Q: What does harmonic transition-state theory on rev-vdW-DF2 give for the reaction CH3C* + O* → CH2C* + OH* on Rh(100) (remark: this method missed its lab check on barriers)?
A: The log10 of the forward rate constant in s⁻¹ (200 °C, per site at unit coverages) is -0.6, the log10 of the forward rate constant in s⁻¹ (300 °C, per site at unit coverages) is 1.5, the log10 of the forward rate constant in s⁻¹ (400 °C, per site at unit coverages) is 3.1 and the log10 of the backward rate constant in s⁻¹ (300 °C, per site at unit coverages) is 3.5.

Q: What does DFT (r2SCAN) give for a carbon–sulfur defect pair (C$_{Ge}$–S$_{Ge}$) in germanium-I (spin-polarized, total moment 1 μB at charge state +1 and 0 μB at charge state 0) (remark: from an extrapolated curve; such barriers missed their lab check, and real ones can be far lower)?
A: The classical capture barrier from the configuration-coordinate curves (hole capture at charge 0) is 0.00 eV.

Q: What does HSE06-D3(BJ) on r2SCAN+rVV10 geometries give for a bilayer of GaSe-type GaInTe2 (Te-Ga-In-Te from the bottom) in AbbA CaaC stacking (registry given bottom first, anions in caps) (remark: not checked against measurements; sensitive to the layer spacing, which this method didn't relax)?
A: The energy relative to AbbA BccB stacking is 9.01 meV per unit cell.

Task: estimate the DFT (r2SCAN) result for vanadium substituting for silicon neighboring a hydrogen interstitial defect in 4H-carborundum in P6$_3$mc (at the k site of Si, total magnetic moment 0 μ_B for q = +2 and 1 μ_B for q = +1) (remark: such values missed their lab check).
Answer: relaxation energy (charge +2, from the geometry of charge +1) 0.47 eV, Huang Rhys factor (charge +2, from the geometry of charge +1) 9.2, effective phonon energy (charge +2, along the +2/+1 configuration coordinate) 45 meV, relaxation energy (charge +1, from the geometry of charge +2) 0.41 eV, Huang Rhys factor (charge +1, from the geometry of charge +2) 9.2 and effective phonon energy (charge +1, along the +2/+1 configuration coordinate) 38 meV

Q: What does r2SCAN+rVV10 give for the etch step (*Si)3SiCl + H2O(g) → (*Si)3Si(OH) + HCl(g) (H2O replacing Cl) on Cl-terminated Si(111) (one Cl per surface Si atom) (1.15 nm² supercell)?
A: The zero-point correction to the activation barrier (from the adsorbed state) is 0.00 eV, the zero-point correction to the transition-state energy (relative to the separated reactants) is 0.04 eV, the zero-point correction to the adsorption energy before reaction is 0.04 eV and the zero-point correction to the reaction energy (from the separated reactants to the separated products) is -0.07 eV.

Q: What does RPBE ΔSCF on r2SCAN+rVV10 geometries give for a W atom (in F5W; bonded to 5 F, and to N of the surface) of the adsorbed product of the step WF6 → WF5* + F* on clean TiN(100) (surface coverage 0.86 nm⁻²) (remark: not checked against measurements; the program warned about the relaxation's electronic state; the product may have lower forms; about the mean of a spin-split line; less sure for a transition metal in a compound)?
A: The core-level W 4f7/2 binding-energy shift (relative to W bonded to 6 F in gaseous WF6, after adding the adsorbate-free surface's work function) is -9.69 eV.

Q: What does r2SCAN+rVV10 give for antipolar orthorhombic (Pbca) HfO2 with Y on 6.25% of the cation sites and Ta on 6.25% of the cation sites (clamped to the polar phase's (001) plane at +2% biaxial strain, in its own lowest orientation, one quasi-random Hf28Y2Ta2O64 cell)?
A: The mean Bader charge of Y is 2.25 e, the mean Bader charge of Hf is 2.73 e, the mean Bader charge of Ta is 3.04 e and the mean Bader charge of O is -1.36 e.

Q: What does hybrid DFT (HSE06) give for interstitial C near the interface of Al2O3 on 4H-SiC(0001) (1.7 Å into the 4H-SiC from interface 2, the C face, (000-1), of 4H-SiC against Al2O3, bonded to 2 C at charge +2, bonded to 2 C + 1 Si at charge -2) (remark: one site in one model; includes a wider rearrangement of the stack; the defect moves or rebonds away from this site; not converged with the cell's size; this method missed its lab check)?
A: The effective correlation energy U (charge +1) is -0.52 eV, the effective correlation energy U (charge 0) is 0.81 eV and the effective correlation energy U (charge -1) is 1.00 eV.

Task: estimate the r2SCAN+rVV10//rev-vdW-DF2 result for MoF$_5$ on the (110) surface of molybdenum precovered with 14.3 zinc atoms per nm² (1.12 nm² surface supercell) (remark: the same calculation in rev-vdW-DF2 missed its lab check on clean surfaces; an adsorbed state may be short-lived; it may split as it lands).
Answer: change in adsorption energy from the clean surface (positive if weaker) 2.55 eV

Task: estimate the hybrid DFT (HSE06) result for an O vacancy with added 2 H near the interface of HfSiO4 on Si(001) (0.4 Å into the amorphous HfSiO4 from interface 1, the upper (001) face of Si against HfSiO4) (remark: one site in one model; the passivant doesn't stay bonded at the defect; its depth differs with its charge; this method missed its lab check).
Answer: transition level above valence band of Si (+2/0) 0.52 eV

Q: What does RPBE//rev-vdW-DF2 give for chemisorbed atomic F adlayer on mixed Al/Cu-terminated θ-CuAl$_2$(101) (1.41 nm² surface supercell) (remark: not checked against measurements; lies above a mixture of thinner and denser layers in rev-vdW-DF2)?
A: The mean formation energy per adsorbate (4.3 per nm², against F2(g)) is -3.96 eV.

Task: estimate the hybrid DFT (HSE06) result for a near-interface V_As in a pseudomorphic Al$_{0.25}$Ga$_{0.75}$As/GaAs(001) heterostructure (in GaAs, 9.2 Å from interface 1, bonded to 4 Ga atoms) (remark: one site in one model; the defect moves or rebonds away from this site).
Answer: net spin moment (charge state -3) 0.00 μB and shortest distance across the vacancy, Ga-Ga (charge state -3) 2.41 Å

Task: estimate the optB88-vdW//rev-vdW-DF2 result for N$_2$H$_4$ adsorbed on the Ir(111) surface with 1.9 preadsorbed acetylacetonate ligands per nm² (1.61 nm² cell, acac: acetylacetonate) (remark: the same calculation in rev-vdW-DF2 missed its lab check on clean surfaces; the clean surface's cell may differ in width).
Answer: change in adsorption energy from the clean surface (positive if weaker) 0.04 eV

Q: What does LAK on r2SCAN geometries give for an O atom (bonded to 3 In and 1 Ga; 3.59 Å from the defect) at interstitial H (charge -1; as H on metal; nearest metals In at 1.8 Å, Ga at 2.4 Å, Ga at 2.9 Å, In at 2.9 Å and Zn at 3.0 Å) in amorphous oxide with a metal composition of In:Ga:Zn = 3:2:1 (remark: such values missed their lab check; a learned potential made the glass; usually not the lowest form at this charge)?
A: The quadrupole coupling C_Q of ¹⁷O is 2.41 MHz.

Task: estimate the rev-vdW-DF2//r2SCAN+rVV10 result for the reaction O-H* + Mg(EtCp)2 → O-Mg(EtCp)* + EtCpH (first ligand exchange) on hydroxylated α-cristobalite SiO$_2$(101) (single silanols, 4.9 OH/nm²) (1.63 nm² surface cell) (remark: not checked against measurements).
Answer: reaction energy (from the separated reactants to the separated products) -0.29 eV, reaction energy (from the separated reactants to the separated products, at the best site found) -1.04 eV, reaction energy (from the separated reactants to the adsorbed products, before desorption) -1.34 eV and desorption energy of the gaseous product 1.05 eV

Task: estimate the DFT (r2SCAN) result for a near-interface Ge dangling bond with two Si and one Ge back-bonds at SiO$_2$ on strain-relaxed Si$_{0.75}$Ge$_{0.25}$(001) (0.9 Å into the Si0.75Ge0.25 from interface 1, total charge 0, reaction: Ge• + HCl → Ge-Cl + H) (remark: one path at one site in one model; an end point may not be fully relaxed; not checked against measurements).
Answer: reaction energy from separated reactants to separated products 1.16 eV